PBEsol+SOC gives InCo2Ti in Fm-3m, cubic a net magnetic moment μ of 0.3 Bohr magnetons per atom.

r2SCAN gives Sr2AuIn3 in Cm a lattice parameter a of 11.61 angstrom, a cell length b of 4.915 angstrom, a lattice parameter c of 7.949 angstrom, a ρ of 7.051 g/cm³, a ⟨dNN⟩ of 3.034 angstrom and a β (conventional cell) of 131.9 deg.

r2SCAN+SOC predicts that NiIrW2 in Pmm2, orthorhombic has a D(E) averaged from about 0.2 eV below to about 0.2 eV above EF of 0.623 states/eV per atom and a mean magnitude of the group velocity on the Fermi surface of 4.222 10⁵ m/s.

r2SCAN predicts that L10 PtCo (+2.4% strain along [110], no Poisson relaxation) has a ⟨dNN⟩ of 2.656 angstrom, a shortest Co–neighbor distance in the first coordination shell of 2.656 angstrom and a longest Co–X distance (X = first-shell neighbor) of 2.706 angstrom.

HSE06 gives Be5Se2Te3 in I-4m2 an effective mass of electrons of 0.39 m₀.

HSE06+D3 predicts that SiH3I in Pmn21 has a longest H–X distance (X = first-shell neighbor) of 1.478 angstrom.

r2SCAN gives AgCNS in Pnnm (+1.5% biaxial strain in the (001) plane, other dimensions held) a calculated minimum vertical band gap of 2.679 eV.

PBEsol predicts that BaMgNa2V2O8 in P-3 has an enthalpy of formation of -2.6 eV atom⁻¹.

HISS predicts that MnCuYGe2 in I-4m2, tetragonal (uniaxially strained by -0.75% along [110]) has a volume per atom of 18 Å³ per atom.

r2SCAN gives MoNb3S8 in R3m, rhombohedral (remark: doubtful: it includes the strain energy of another functional's geometry) an enthalpy of formation of -1.2 eV atom⁻¹.

HSE06 gives Li2SrCaAs2 in P-3m1 a volume per atom of 22 Å³ per atom.

PBEsol predicts that Ca2MgNBi in P4/mmm has an enthalpy of formation of -0.9 eV atom⁻¹.

r2SCAN+rVV10 predicts that SrSn2N2 in R-3m (on the lattice of CaSn2N2) has a calculated band gap of 1.1 eV.

HSE06 predicts that CaLaCdCu in F-43m has a D(E) averaged from about 0.2 eV below to about 0.2 eV above EF of 0.613 states/eV per atom and a mean magnitude of the group velocity on the Fermi surface of 4.323 10⁵ m/s.

r2SCAN gives Mg2Pd3Sb in P-3m1 (-1.2% biaxial strain in the (0001) plane) a D(E) averaged from about 0.2 eV below to about 0.2 eV above EF of 0.325 states/eV per atom, a strain energy per atom of 3.352 meV per atom and an average in-plane stress (σxx + σyy)/2 (tensile > 0) of -2.765 GPa.

PET-OMat-S (machine-learned potential) gives AlNiPtLa in R3m, rhombohedral a shear modulus (VRH average) of 30.98 GPa, a VRH Young's modulus of 82.99 GPa, an elastic stiffness constant C11 of 147.9 GPa, an elastic stiffness constant C12 of 61.91 GPa, an elastic stiffness constant C13 of 58.42 GPa and an elastic stiffness constant C33 of 125.5 GPa.

LDA predicts that Sc3Pd2Ni in P4/mmm has a volume per atom of 16 Å³ per atom.

PBEsol gives ordered ZnS0.25Se0.75 in Cm, monoclinic ((001) in-plane biaxial strain of -0.5%) a static k value of 10.

QSGW predicts that VRhSn in F-43m has a calculated band gap of 0.9 eV.

LDA+SOC gives PtRh2W3 in P3m1, trigonal a D(E) averaged from about 0.2 eV below to about 0.2 eV above EF of 0.931 states/eV per atom.

PBEsol gives RbNaCdTe2 in I-4m2 (remark: doubtful) a mean electronic dielectric constant ε∞ of 6.354 and an orientationally averaged refractive index in the long-wavelength limit of 2.521.

LDA gives CdZn2Te3 in Cmc2_1, orthorhombic a volume per atom of 29 Å³ per atom.

PET-OMAD-S (machine-learned potential) gives PtLaSi2 in R-3m, rhombohedral a minimum optical phonon frequency ω_min at the Γ point (imaginary modes negative) of 100.2 cm-1.

SevenNet-0 (machine-learned potential) predicts that Al4Mo in I4/m, tetragonal (remark: doubtful: it relaxed to a cell whose proportions differ from the given one's by over 8%) has a minimum optical phonon frequency ω_min at the Γ point (imaginary modes negative) of 106.9 cm-1.

r2SCAN predicts that HfNbCr4 in F-43m (+1.5% biaxial strain in the (110) plane) has a ρ of 9.224 g/cm³, a ⟨dNN⟩ of 2.594 angstrom, a shortest Hf–neighbor distance in the first coordination shell of 2.876 angstrom, a longest Hf–X distance (X = first-shell neighbor) of 3.063 angstrom and a strain along the (110) plane normal of -1.482 %.

HSE06+D3(BJ) predicts that ordered In0.75Ga0.25TeI in P1, triclinic has an effective mass of electrons of 0.42 m₀.

HSE06 gives InNiRhSc in F-43m, cubic (remark: without LO-TO splitting) a highest optical phonon frequency at Γ of 235 cm-1.

r2SCAN+D3(BJ)-ATM gives ordered YIn0.5Ga0.5N2 in Amm2, orthorhombic a calculated minimum vertical band gap of 1.579 eV.

PBEsol predicts that KBrCl2 in R-3m, rhombohedral ([1-100]–[0001] shear strain: +4.5%) has a static k value of 6.

rigid-ion Morse (force field) gives ZnAl2SnO6 in R3 a shear modulus (VRH average) of 97.29 GPa, a VRH Young's modulus of 252.1 GPa, an elastic stiffness constant C11 of 383.4 GPa, an elastic stiffness constant C12 of 157.8 GPa, an elastic stiffness constant C13 of 112.3 GPa and an elastic stiffness constant C33 of 330.2 GPa.

r2SCAN gives MgLiKS2 in I-4m2, tetragonal a ρ of 2.017 g/cm³, a ⟨dNN⟩ of 2.653 angstrom, a lattice parameter a of 4.082 angstrom, a lattice parameter c of 13.29 angstrom and an average distance from the K site to its 20 nearest neighbors of 3.777 angstrom.

PBEsol predicts that ordered Ta0.5Nb0.5Co3 in Fm-3m, cubic ((110) in-plane biaxial strain of +1%) has an electron-phonon coupling strength λ of 0.192 and an electron MFP at room temperature of 9.089 nm.